Calculated properties

compound  space group  theory  density of states within about 0.2 eV of the Fermi energy [states/eV per atom]
AgCuAl2  #160  r²SCAN  0.263
B1 HfC  -  PBE+SOC  0.138